Calculated properties

Formula  Symmetry  Functional  Result
monoclinic barium bismuth niobium oxide Ba2BiNbO6  C2/m  r2SCAN+rVV10  calculated density 7.15 g/cc; crystal binding energy relative to isolated atoms 5.85 eV/atom
hexagonal intermetallic La3MgBi5  P6_3/mcm  r2SCAN+rVV10  calculated density 9.05 g/cc; formation energy ΔEcp relative to the most competing phases 47 meV per atom; crystal binding energy relative to isolated atoms 3.91 eV/atom; DOS(EF) 0.57 per eV per atom
Sr3Pt3Zn  Cmcm  r2SCAN+rVV10  calculated density 8.99 g/cc; formation energy ΔEcp relative to the most competing phases 2 meV per atom; crystal binding energy relative to isolated atoms 4.49 eV/atom; DOS(EF) 0.39 per eV per atom
BaLuCuS3  Cmcm  DFT-r2SCAN  calculated density 5.81 g/cc; formation energy ΔEcp relative to the most competing phases -60 meV per atom; crystal binding energy relative to isolated atoms 5.13 eV/atom